DFT results

Calculations on Li8H6O6BrCl (Pm, No. 6) with PBEsol yield an alloy formation enthalpy from the P21/m parent compounds Li4H3O3Br and Li4H3O3Cl of 1.330 meV atom⁻¹.
With PBE+D3(BJ), we obtain for a free-standing 2D crystal of 4H-SnS2 (P6_3mc, No. 186) (2 layers) a cleavage energy Ecl of 0.3 J m⁻².
Calculations on the (010) surface of NbVAs4 (Cm) (5.0 Å film) with PBE yield an average nearest-neighbor distance of 2.519 Å, a slab thickness between the outermost nuclei of 3.793 Å and a shortest interatomic distance of 2.234 Å.
With PBEsol, we obtain for the (11-20) surface of YAlO3 (R-3c) (10.5 Å film) an E_surf of 1.4 J m⁻².
Calculations on a (100)-oriented surface of D022 VPd3 (7.6 Å film) with PBE+rVV10L yield an electron work function of 4.8 eV.
With PBEsol, we obtain for In2AlPAs2 (Imm2, No. 44) (remark: without LO-TO splitting) a highest Γ-point phonon frequency of 383 1/cm.
With PBE+D3(BJ), we obtain for the (101) surface of CuO (P42/mmc) (5.0 Å film) a D(E) averaged from about 0.2 eV below to about 0.2 eV above EF of 0.664 states/eV per atom.
With PBE+D3(BJ), we obtain for wurtzite ZnS (P6_3mc, No. 186) a calculated band gap of 2.1 eV. Experimentally, it has a band gap of 3.91 eV (2H, 2 K, gap at Gamma).
Calculations on MnFePdNi2Pt3 (Amm2, No. 38) with PBE yield a D(E) averaged from about 0.4 eV below to about 0.4 eV above EF of 0.835 states/eV per atom, a spin polarization near EF of -20.23 % and a maximum spin magnetic moment on a single atom of 3.698 μ_B.
With PBEsol+D3, we obtain for Cd3SSe2 (Cmc2_1, No. 36) an orientationally averaged effective hole mass (harmonic average) of 0.204 m_0.
Calculations on neutral tellurium on the lead site (site 2 of 3) in lead cadmium telluride Pb5CdTe6 (P-1, No. 2) (24-atom cell, from the pure elements) with PET-OMAD-S (machine-learned potential) yield a defect formation energy of 1.3 eV.
With PBE0, we obtain for a (100)-oriented surface of ScPO4 (I-4, No. 82) (11.4 Å film) an EA of 2.9 eV.